the aqueous cleavage of the Si-N bond of Si(NH2)2-NH in the ring Si(NH2)2NH(SiH2NH) (a cluster model of silicon nitride) by HF with H3O⁺ (3 further explicit waters, etchant at 1 mol/L, its parts already together, associative path) was studied in ωB97M-V/SMD//B3LYP-D4 (remark: this method missed its lab check; the change with temperature is unreliable; ωB97M-V's Si-N barriers are far below those from measured etch rates), where its Gibbs free energy of activation ΔG‡ at 80 °C for the greatest climb from the reactants or any previously reached minimum (whether or not on the path) equals 15.9 kJ mol⁻¹.

Al–O bond cleavage by HCl in the aluminum silicate cluster model Al(OH)2(H2O)-OSi(OH)3 in aqueous solution (pathway with the new ligand coordinating to the metal first, 3 additional explicit waters, preformed etchant complex at 1 mol/L) was studied in ωB97M-V/SMD//B3LYP-D4 (remark: this method missed its lab check; the change with temperature is unreliable; the metal has fewer neighbors than in many solids, so may react far more easily than its film; the metal may hold too few waters; ωB97M-V's barriers on metals are below measured ones; forms with a further bridge, which can be much lower, were left out), where its Gibbs free energy of activation ΔG‡ at 80 °C for the greatest climb from the reactants or any previously reached minimum equals 61.9 kJ mol⁻¹ and its log10 of the per-bond transition state theory rate in s⁻¹ at 80 °C with 1 M preformed etchant complex equals 3.7.

In-O bond scission by aqueous HF2⁻ in In(OH)2(H2O)-OSi(OH)3 (a model cluster for In silicate) (3 additional explicit water molecules, 1 M etchant, pathway in which the metal first binds the incoming group) was studied in ωB97M-V/SMD//B3LYP-D4 (remark: this method missed its lab check; the change with temperature is unreliable; the metal has fewer neighbors than in many solids, so may react far more easily than its film; the metal may hold too few waters; ωB97M-V's barriers on metals are below measured ones; forms with a further bridge, which can be much lower, were left out), where its Gibbs free energy of activation ΔG‡ at 80 °C for the greatest climb from the reactants or any previously reached minimum equals 36.4 kJ mol⁻¹ and its log10 of the per-bond transition state theory rate in s⁻¹ at 80 °C in 1 M etchant equals 7.5.

HF-induced Ge-H bond rupture in the GeH2(SiH3)-H cluster of SiGe, with H3O⁺, in water (direct mechanism with no adduct intermediate, 3 additional explicit waters, preformed etchant complex at 1 mol/L) was studied in ωB97M-V/SMD//B3LYP-D4 (remark: this method missed its lab check; the change with temperature is unreliable; ωB97M-V's barriers for Ge and SiGe are far above those from measured etch rates), where its Gibbs free energy of activation ΔG‡ at 80 °C for the greatest climb from the reactants or any previously reached minimum equals 143.9 kJ mol⁻¹ and its log10 of the per-bond transition state theory rate in s⁻¹ at 80 °C with 1 M preformed etchant complex equals -8.4.